Simulation summary

PBE gives BaSrHfZrO6 (C2/c) an enthalpy of mixing ΔH$_{mix}$ from the Cmcm end members BaSrHf$_2$O$_6$ and BaSrZr$_2$O$_6$ of 0.170 meV per atom.